Formula	Symmetry	System	Theory	Remark	Result
MgMn3SSeTe2	No. 8	in the MgCd3SeSTe2 lattice	BLYP	-	net magnetic moment μ 1.9 Bohr magnetons per atom
Ag2HgPbS2Te2	No. 5	+2% [010] uniaxial strain, lateral dimensions fixed	PBEsol	-	DOS within ~0.2 eV of E_F 0.274 states/eV per atom; total energy per atom referenced to zero strain 1.933 meV per atom; uniaxial tensile stress (negative in compression) 1.082 GPa
MnS4Sn	No. 10	↑↓↑↓ spin stacking of (001) planes	BEEF-vdW	doubtful: it includes the strain energy of another functional's geometry	ΔE vs. FM start -4.89 meV per Mn atom
BaPRb	No. 216	-	RS-DDH	-	onset energy of strong light absorption (abs. coeff. 10/μm) 2.732 eV; R(589 nm) 21.98 %; optical constant n at 589 nm 2.765; imaginary refractive index (589 nm) 0.023; optical constant n at 193 nm 0.919; imaginary refractive index (193 nm) 1.262
Cu2MgTe4Ti	No. 121	-	WC	without LO-TO splitting	highest phonon wavenumber at q = 0 (without LO–TO splitting) 295 cm^-1
IrSiZr	No. 189	-	PBEsol	-	volume 16 Å3/atom
AuCu4Ni2	No. 2	-	r2SCAN	-	enthalpy of formation 0.0 eV/atom
Ba4Cu2OS5	No. 12	-	r2SCAN	doubtful	m_h* (harmonic average over directions) 0.216 m_e